interstitial F in the stack Mo(110)/amorphous SiO$_{2}$/Mo(110), with 1.8 additional O/nm², 2.8 Å inside the electrode from interface 1, 8.9×10¹³ per cm²; r²SCAN (remark: one site in one model); length of the F atom's shortest bond, to Mo 2.02 Å; Bader charge of the F atom -0.83 e